First-principles data

F-covered α-cristobalite SiO2(101) (4.9 F atoms/nm²), one impact of a neutral 25 eV Ar atom, polar angle 0°, aim 0.1 Å from highest Si, trajectory clearing F at 1.3 Å above the top by 0.72 Å and Si at 0.1 Å below the top by 0.10 Å, T_slab = 0 K, at F_max on the projectile | RPBE on r2SCAN geometries (remark: not checked against measurements; one trajectory, not a mean) | potential energy referenced to the undisturbed surface and a distant projectile: 8.24 eV
bare (111) face of Cu, one impact of a neutral 50 eV Ar atom, at peak projectile force in an impact at 75° to the surface normal on a slab at 0 K, incoming line at perpendicular distances of 1.76 and 1.16 Å from two uppermost Cu atoms | RPBE on r2SCAN geometries (remark: not checked against measurements; one trajectory, not a mean) | potential energy referenced to the undisturbed surface and a distant projectile: 4.75 eV
bare (100) face of W, one impact of a neutral 15 eV He atom, 0° incidence along the surface normal, b = 1.86 Å and b = 1.91 Å for two top-layer W atoms, Ts = 0 K, when the projectile feels the largest force | RPBE on r2SCAN geometries (remark: not checked against measurements; one trajectory, not a mean) | potential energy referenced to the undisturbed surface and a distant projectile: 13.91 eV
monoclinic HfO2(-111) after fluorination to a coverage of 18.3 F/nm², one impact of a neutral 50 eV Kr atom, incident along the surface normal, on a trajectory passing 1.14 Å from the F atom 1.0 Å above the top and 1.30 Å from the Hf atom 0.5 Å below the top, substrate at 0 K, at the moment of maximum force on the projectile | r2SCAN+rVV10 on r2SCAN geometries (remark: not checked against measurements; one trajectory, not a mean) | potential energy referenced to the undisturbed surface and a distant projectile: 20.41 eV
Si(100)-(2×1), with one Cl on each dimer atom, one impact of a neutral 50 eV Xe atom, incident along the normal, aimed at a point 0.1 Å from the highest Si atom, on a line that passes 0.75 Å from Cl 1.9 Å above the top and 0.10 Å from Si at the top, slab at 0 K, at the moment of the greatest force on the projectile | PBEsol on r2SCAN geometries (remark: not checked against measurements; one trajectory, not a mean) | potential energy referenced to the undisturbed surface and a distant projectile: 10.53 eV
Si0.5Ge0.5(100)-(2×1), with one Cl on each dimer atom, one impact of a neutral 35 eV Ar atom, incident along the normal, aimed at a point 0.1 Å from the middle of the widest gap between the top atoms, on a line that passes 1.85 Å from Ge 1.2 Å below the top and 0.23 Å from Ge 2.5 Å below the top, slab at 0 K, at the moment of the greatest force on the projectile | RPBE on r2SCAN geometries (remark: not checked against measurements; one trajectory, not a mean) | potential energy referenced to the undisturbed surface and a distant projectile: 24.86 eV
bare (110) face of Mo, one impact of a neutral 75 eV Ar atom, normal incidence, aimed at a point 0.1 Å from the middle of the widest gap between the top atoms, trajectory passing 1.56 Å and 1.72 Å from two topmost Mo atoms, slab at 0 K, at peak force on the projectile | r2SCAN+rVV10 on r2SCAN geometries (remark: not checked against measurements; one trajectory, not a mean) | potential energy referenced to the undisturbed surface and a distant projectile: 44.73 eV
bare (0001) face of Ru, one impact of a neutral 50 eV Ar atom, normal incidence, aimed at a point 0.1 Å from the middle of the widest gap between the top atoms, trajectory passing 1.46 Å and 1.58 Å from two topmost Ru atoms, slab at 0 K, at peak force on the projectile | r2SCAN+rVV10 on r2SCAN geometries (remark: not checked against measurements; one trajectory, not a mean) | potential energy referenced to the undisturbed surface and a distant projectile: 24.81 eV
initially bare TiN(100), after adding 8.4 O per nm², one impact of a neutral 25 eV Ar atom, incident along the normal, aimed at a point 0.1 Å from the highest Ti atom, on a line that passes 0.10 Å from Ti at the top and 1.90 Å from O 0.2 Å above the top, slab at 0 K, at the moment of the greatest force on the projectile | PBEsol on r2SCAN geometries (remark: not checked against measurements; one trajectory, not a mean) | potential energy referenced to the undisturbed surface and a distant projectile: 14.63 eV
clean amorphous Al2O3 surface, one impact of a neutral 25 eV Ar atom, normal-incidence trajectory aimed 0.1 Å off the highest atom (O), 0.10 Å from O at the top and 1.49 Å from Al at depth 0.5 Å below the top, slab at 0 K, at the moment the force on the projectile is greatest | r2SCAN (remark: not checked against measurements; one trajectory, not a mean; a learned potential made the glass) | potential energy referenced to the undisturbed surface and a distant projectile: 9.14 eV
a-Si3N4 with F and NH (rearranged structure), one impact of a neutral 50 eV Ar atom, incident at 75° from the normal, on a line that passes 1.95 Å from F 0.4 Å below the top and 1.99 Å from H 0.7 Å above the top, slab at 0 K, at the moment of the greatest force on the projectile | RPBE on r2SCAN geometries (remark: not checked against measurements; one trajectory, not a mean; a learned potential made the glass) | potential energy referenced to the undisturbed surface and a distant projectile: 7.74 eV
clean GaN(10-10) surface, one impact of a neutral 15 eV Ar atom, normal incidence, impact line 1.79 Å from a top N atom and 1.80 Å from a Ga atom 0.3 Å below the top, slab at 0 K, at peak force on the projectile | RPBE on r2SCAN geometries (remark: not checked against measurements; one trajectory, not a mean) | potential energy referenced to the undisturbed surface and a distant projectile: 10.92 eV
p(2×2)-reconstructed clean Ge(100) with buckled dimers, one impact of a neutral 15 eV Ar atom, at normal incidence, aiming point 0.1 Å from the highest Ge atom, line of incidence 0.10 Å from surface Ge and 1.87 Å from Ge at a depth of 1.6 Å, substrate at 0 K, when the force on the projectile peaks | r2SCAN+rVV10 on r2SCAN geometries (remark: not checked against measurements; one trajectory, not a mean) | potential energy referenced to the undisturbed surface and a distant projectile: 9.30 eV